Calculated properties

Compound  Space group  Theory  Net magnetic moment [μB per atom]
CsKCuBr4  P21/m  r2SCAN+U+rVV10  0.0